Formula  Symmetry  Functional  Average Pb-site bond length (6 nearest neighbors) [angstrom]
magnesium lead mercury telluride MgPb₂HgTe₄  P2/m, monoclinic  GGA-PBEsol  3.200